Simulation summary

[DFT (r2SCAN)] Ti9Zn2Al (P4/mmm, #123) (remark: metallic, and in good metals electrons carry most of the heat): bulk-to-shear modulus ratio = 1.76, longitudinal sound velocity vL = 6.17 km s⁻¹, transverse sound velocity = 3.51 km s⁻¹, mean sound velocity vm = 3.90 km s⁻¹, Debye characteristic temperature = 459 K, minimum lattice contribution to the thermal conductivity = 1.1 W m-1 K-1
[DFT (r2SCAN)] Sr2IrCuAl4 (Amm2) (remark: metallic, and in good metals electrons carry most of the heat): bulk-to-shear modulus ratio = 1.49, longitudinal sound velocity vL = 4.67 km s⁻¹, transverse sound velocity = 2.78 km s⁻¹, mean sound velocity vm = 3.08 km s⁻¹, Debye characteristic temperature = 328 K, minimum lattice contribution to the thermal conductivity = 0.73 W m-1 K-1
[r²SCAN+U] NiMnSc2O6 (P2_1/c, #14): bulk-to-shear modulus ratio = 2.12, longitudinal sound velocity vL = 8.06 km s⁻¹, transverse sound velocity = 4.34 km s⁻¹, mean sound velocity vm = 4.84 km s⁻¹, Debye characteristic temperature = 672 K, minimum lattice contribution to the thermal conductivity = 2.0 W m-1 K-1
[DFT (r2SCAN)] Ca2MgCu4Ga3 (P-4m2, #115) (remark: metallic, and in good metals electrons carry most of the heat): bulk-to-shear modulus ratio = 3.11, longitudinal sound velocity vL = 4.42 km s⁻¹, transverse sound velocity = 2.10 km s⁻¹, mean sound velocity vm = 2.36 km s⁻¹, Debye characteristic temperature = 268 K, minimum lattice contribution to the thermal conductivity = 0.70 W m-1 K-1
[DFT (r2SCAN)] BaSr4Au2O8 (I4/mmm): bulk-to-shear modulus ratio = 2.59, longitudinal sound velocity vL = 4.59 km s⁻¹, transverse sound velocity = 2.32 km s⁻¹, mean sound velocity vm = 2.60 km s⁻¹, Debye characteristic temperature = 309 K, minimum lattice contribution to the thermal conductivity = 0.82 W m-1 K-1
[DFT (r2SCAN)] TaNiPd2 (I4/mmm, #139) (remark: metallic, and in good metals electrons carry most of the heat): bulk-to-shear modulus ratio = 2.41, longitudinal sound velocity vL = 5.25 km s⁻¹, transverse sound velocity = 2.71 km s⁻¹, mean sound velocity vm = 3.04 km s⁻¹, Debye characteristic temperature = 373 K, minimum lattice contribution to the thermal conductivity = 1.0 W m-1 K-1
[DFT (r2SCAN)] Nb2ZnAl3 (P6_3/mmc, #194) (remark: metallic, and in good metals electrons carry most of the heat): bulk-to-shear modulus ratio = 1.38, longitudinal sound velocity vL = 7.12 km s⁻¹, transverse sound velocity = 4.33 km s⁻¹, mean sound velocity vm = 4.78 km s⁻¹, Debye characteristic temperature = 572 K, minimum lattice contribution to the thermal conductivity = 1.4 W m-1 K-1
[DFT (r2SCAN)] ZnCr2Se4 (Fd-3m, #227): bulk-to-shear modulus ratio = 2.08, longitudinal sound velocity vL = 4.83 km s⁻¹, transverse sound velocity = 2.61 km s⁻¹, mean sound velocity vm = 2.92 km s⁻¹, Debye characteristic temperature = 315 K, minimum lattice contribution to the thermal conductivity = 0.74 W m-1 K-1
[DFT (r2SCAN)] ordered Ba0.5Sr1.5Ge (Pmc2_1, #26): bulk-to-shear modulus ratio = 1.71, longitudinal sound velocity vL = 3.47 km s⁻¹, transverse sound velocity = 1.99 km s⁻¹, mean sound velocity vm = 2.21 km s⁻¹, Debye characteristic temperature = 201 K, minimum lattice contribution to the thermal conductivity = 0.39 W m-1 K-1
[r²SCAN+rVV10] Sn7F16 (C2/c, #15): bulk-to-shear modulus ratio = 1.82, longitudinal sound velocity vL = 2.83 km s⁻¹, transverse sound velocity = 1.59 km s⁻¹, mean sound velocity vm = 1.77 km s⁻¹, Debye characteristic temperature = 207 K, minimum lattice contribution to the thermal conductivity = 0.52 W m-1 K-1
[DFT (r2SCAN)] SrPd2Sn2 (C2/m, #12) (remark: metallic, and in good metals electrons carry most of the heat): bulk-to-shear modulus ratio = 3.68, longitudinal sound velocity vL = 3.57 km s⁻¹, transverse sound velocity = 1.59 km s⁻¹, mean sound velocity vm = 1.80 km s⁻¹, Debye characteristic temperature = 186 K, minimum lattice contribution to the thermal conductivity = 0.45 W m-1 K-1
[r²SCAN+rVV10] AgIn3As2Se2 (P-4m2, #115): bulk-to-shear modulus ratio = 3.03, longitudinal sound velocity vL = 3.78 km s⁻¹, transverse sound velocity = 1.81 km s⁻¹, mean sound velocity vm = 2.03 km s⁻¹, Debye characteristic temperature = 200 K, minimum lattice contribution to the thermal conductivity = 0.45 W m-1 K-1